With r²SCAN+rVV10, we obtain for niobium substituting for tungsten in WTeO6 (space group R-3) ((0001) biaxial strain ε∥ = +1% (ordered-cell indexing), 1 of 4 sublattice sites) (remark: doubtful: it includes the strain energy of another functional's geometry) a substitution energy of -0.06 eV. With PET-OMAD-S (machine-learned potential), we obtain for tin substituting for molybdenum in MoNbN2 (space group P-6m2) (1-in-9 replacement) a substitution energy of 2.69 eV.